First-principles data

wurtzite GaN in #186, Hg substitutional on Ga (Hg_Ga), energetically preferred configuration in each charge state / HSE06 (remark: not checked against measurements) / lowest principal value of the elastic dipole (positive if it expands the crystal) (charge +1, Fermi level at the valence band top) 9.7 eV / middle principal value of the elastic dipole (positive if it expands the crystal) (charge +1, Fermi level at the valence band top) 11.3 eV / highest principal value of the elastic dipole (positive if it expands the crystal) (charge +1, Fermi level at the valence band top) 18.5 eV
gas-phase reaction Al(CH3CH(CH3)O)(CH3)2 + Si(NH2)(OSiH3)3 → Al(CH3)2(NH2) + Si(OSiH3)3(OCH(CH3)2), second reactant: a molecular model of an amino group on oxide; surface modeled: silicon oxynitride / r2SCAN-D4//ωB97X-D3(BJ) (remark: not checked against measurements) / reaction enthalpy at 298 K -7.7 kJ/mol
t-phase Hf₀.₅Zr₀.₅O₂ (P42/nmc) with 6.25% Sc (cation-site basis) and 1.56% compensating O vacancies (O-site basis), σ = 0, single SQS configuration, Hf₁₅Zr₁₅Sc₂O₆₃ / PBEsol (remark: the same calculation in r2SCAN+rVV10 missed its lab check; functionals disagree widely) / mean static permittivity (at fixed strain) 62.0 / lowest principal static permittivity (at fixed strain) 20.5 / middle principal static permittivity (at fixed strain) 76.4 / highest principal static permittivity (at fixed strain) 89.0
wz-AlN with a cation-site Gd concentration of 16.7%, (0001) film, -3% biaxial strain, one Al₄₀Gd₈N₄₈ SQS, single-domain / r2SCAN (remark: the same calculation in r2SCAN+rVV10 missed its lab check) / piezoelectric constant d33,f of a clamped film (along its normal) 2.67 pm/V
Mg₃Sn in #194, r2SCAN lattice parameters and atomic positions / HSE06 + Boltzmann transport with a constant mean free path (remark: the same calculation in r2SCAN missed its lab check; a component's sign depends on the scattering that is assumed) / ordinary weak-field Hall coefficient at 295 K (negative if electron-like) (field along a) -2.52 ×10⁻¹⁰ m³/C / ordinary weak-field Hall coefficient at 295 K (negative if electron-like) (field along c) -0.753 ×10⁻¹⁰ m³/C / ordinary weak-field Hall coefficient at 295 K (negative if electron-like) (averaged over directions) -1.93 ×10⁻¹⁰ m³/C
Ru substitutional at the Hf site of freestanding single-layer 1T-HfS₂ / dielectric-dependent range-separated hybrid r2SCAN (remark: the defect holds the carrier little better than the perfect sheet does; an unsure charge correction; such values missed their lab check) / transition level above valence band (+2/+1) -0.15 eV / transition level below conduction band (+2/+1) 3.21 eV / transition level relative to the vacuum level (+2/+1) -7.65 eV
amorphous HfO₂ film surface with an areal OH density of 6.7/nm², reaction O-H* + HfCp2Me2 → O-Hf(C5H5)Me2* + CpH (HfCp2Me2 = bis(cyclopentadienyl)dimethylhafnium) at a full inhibitor layer of aniline (bound by aniline + OH* → C6H6N* + H2O; 4.2 per nm²), less one molecule per cell,, 1.19 nm² supercell / r2SCAN+rVV10 (remark: a surface atom is drawn up, over an unknown barrier; an unconfirmed saddle; one patch of a glass that a learned potential made) / reacting H-C distance at the transition state 1.36 Å / reacting Hf-O distance at the transition state 2.11 Å / reacting O-H distance at the transition state 1.29 Å / reacting Hf-C distance at the transition state (shortest of 5) 2.89 Å / reacting Hf-C distance at the transition state (longest of 5) 3.92 Å
adsorbed CHOH on Ru(101̄1) / optB88-vdW//rev-vdW-DF2 (remark: the same calculation in rev-vdW-DF2 missed its lab check; some starts fell apart, so it may be short-lived) / formation energy (against CH4(g), H2O(g) and H2(g)) 0.93 eV
CHF₃ on hydroxylated anatase TiO₂(001) with 4.7 terminal OH per nm², molecular adsorbate, areal density 0.78 nm⁻² / rev-vdW-DF2//r2SCAN+rVV10 (remark: not checked against measurements; the real surface's reconstruction is left out) / adsorption energy (negative if bound) -0.26 eV
wurtzite ZnO in P63mc, F on O's site next to N on O's site, charge 0, atom: F with 4 Zn at 2.11 to 2.32 Å, part of the defect / r2SCAN / Bader charge of F (ground state) -0.81 e
gaseous Mo(NMe2)4 / ωB97M-V//PBE0-D3(BJ) / ground-state spin multiplicity 1
polar orthorhombic (Pca21) ZrO2 with Al on 3.12% of the cation sites and F on 1.56% of the anion sites, stress-free, one quasi-random Zr31AlO63F cell / r2SCAN+rVV10 / effective coordination number of F 1.6 / mean bond length of F 2.052 Å